Ga2BAs3 (P3m1) by PBEsol -> lowest optical phonon at the zone centre (negative if imaginary) 55.78 cm⁻¹